First-principles data

Calculations on diffusion of the pair of substitutional Zn and a vacancy on Ni sites along the Σ5 (310)[001] symmetric tilt grain boundary in CsCl-type NiAl with RPBE (remark: not checked against measurements) yield a segregation energy from the same defect in bulk NiAl (negative if bound) of -1.12 eV.